Calculated properties

With HISS, we obtain for Cr on Si's site in diamond cubic Si in Fd-3m (net spin 2 μB at charge 0 and 3 μB at charge -1) (remark: may be a broken-symmetry spin state; other motions may carry the capture; such barriers missed their lab check, and real ones can be far lower) a Marcus capture barrier (hole capture at charge -1) of 1.34 eV.
Calculations on Sn_Ga-v_Ga in wurtzite gallium nitride (spin state with total moment 2 μB for defect charge 0 and 1 μB for defect charge -1) with DFT-r2SCAN (remark: such barriers missed their lab check, and real ones can be far lower) yield a Marcus capture barrier (hole capture at charge -1) of 0.25 eV.
With DD-r2SCAN, we obtain for a Fᵢ center in monoclinic hafnia in P2₁/c, monoclinic (spin-polarized, total moment 1 μB at charge state 0 and 0 μB at charge state -1, not the lowest-energy structure but a metastable one at charge state -1) (remark: the host also self-traps holes; such barriers missed their lab check, and real ones can be far lower) a Marcus capture barrier (hole capture at charge -1) of 0.03 eV.
With DFT-HSE06, we obtain for a v_Si center in alpha-quartz silica (spin state with total moment 0 μB for defect charge -2 and 1 μB for defect charge -3) (remark: a lower electronic state was found; an unsure charge correction; one vibration describes it poorly; from an extrapolated curve; such barriers missed their lab check, and real ones can be far lower) a Marcus capture barrier (electron capture at charge -2) of 0.12 eV.
Calculations on Se on N's site in beta-Si3N4 in P63/m (on the N site with 3 Si neighbours at a mean 1.74 Å, net spin 0 μB at charge -1 and 1 μB at charge -2, in a metastable form at charge -1) with DFT-HSE06 (remark: it has rearranged away from the named sites; one charge is never the lowest (negative U); such barriers missed their lab check, and real ones can be far lower) yield a Marcus capture barrier (electron capture at charge -1) of 0.03 eV and a Marcus capture barrier (hole capture at charge -2) of 2.20 eV.
With HISS, we obtain for a Be_C center in 4H-silicon carbide (at the k site of C, total magnetic moment 1 μ_B for q = +3 and 0 μ_B for q = +2) (remark: it has rearranged away from the named sites; a lower electronic state was found; such barriers missed their lab check, and real ones can be far lower) a Marcus capture barrier (electron capture at charge +3) of 0.98 eV, a classical capture barrier from the configuration-coordinate curves (hole capture at charge +2) of 0.06 eV and a Marcus capture barrier (hole capture at charge +2) of 0.03 eV.
With DFT-r2SCAN, we obtain for a Rh_Zr center in monoclinic zirconium dioxide (spin state with total moment 3 μB for defect charge +2 and 2 μB for defect charge +1) (remark: the same atoms are lower as another defect; the host also self-traps holes; from an extrapolated curve; such barriers missed their lab check, and real ones can be far lower) a Marcus capture barrier (hole capture at charge +1) of 0.12 eV.